Simulation summary

[ωB97M-V//r2SCAN+rVV10] diamond(100)-(2×1) with H on both atoms of every dimer, one each, etch step (*C)2(*CH)CH + F2(g) → (*C)(*CH)CHF + *CF (F2 breaking the C-C back bond), 1.01 nm² cell (remark: not checked against measurements; other bonds change too): energy of the product relative to the separated reactants = 0.68 eV